At the r2SCAN+rVV10 level, Im-3m Nb(100) on Fm-3m MgO(100) (remark: this method failed a lab check: work of separation) shows a work of separation (WoS) of 1.12 J m⁻².

At the r2SCAN+rVV10 with HSE06 band edges level, P3₁21 GaPO₄(0001)/I4̄2d SiO₂(101) shows a valence band offset ΔE_v (positive if lower in SiO₂) of -0.143 eV and a conduction band offset ΔE_c (positive if lower in SiO₂) of -1.26 eV.

According to GGA-PBEsol, Ir₃ZnGa₂ (space group P4/mmm) has a volume per atom of 14 Å³/atom.

At the r2SCAN+rVV10 level, monolayer ZrSe3 on HfN(100) (remark: the sheet didn't stay whole) shows an unrelaxed interfacial cleavage energy of 2.53 J m⁻², a monolayer–substrate separation of 2.74 Å, a WF of the contact of 2.33 eV and a vacuum level change (sheet-covered minus bare surface) of 2.87 eV.

According to r2SCAN+rVV10, I4₁/amd CaCrO₄(100)/I4₁/amd LuVO₄(100) has a work of separation (WoS) of 1.31 J m⁻², a minimum atom–atom distance between film and substrate of 2.29 Å and an interface dipole Δ of -0.596 eV.

At the r2SCAN+rVV10 with HSE06 band edges level, Ibam SiS2(010) on P-43m Cu3NbS4(100) shows a valence band offset ΔE_v (positive if lower in Cu₃NbS₄) of -1.75 eV and a conduction band offset ΔE_c (positive if lower in Cu₃NbS₄) of -0.452 eV.

According to r2SCAN+rVV10, Pnma TiB(001)/Fd3̄m Si(100) (remark: this method failed a lab check: work of separation) has a work of separation (WoS) of 3.27 J m⁻².

According to r2SCAN+rVV10, Fm3̄m TiN(100)/P4₂/mnm SnO₂(110) (remark: this method failed a lab check: work of separation) has a work of separation (WoS) of 1.84 J m⁻².